Calculated properties

HSE06 predicts that the neutral point defect v(Pt) in PtVNb6 (I4/mmm) (32-atom cell) has a DOS within ~0.4 eV of E$_{F}$ of 0.792 states/eV per atom.